DFT (r2SCAN) run on N on O's site with added H near the interface of amorphous Al2O3 on bixbyite In2O3(001), 7.2 Å into the bixbyite In2O3 from interface 1 (remark: one site in one model; shallow levels aren't counted; the passivant doesn't stay bonded at the defect) finished: lowest-energy charge state when the Fermi level lies at the valence band edge of bixbyite In2O3 = 3 e, stable charge state with the Fermi level at the conduction band minimum of bixbyite In2O3 = 0.00 e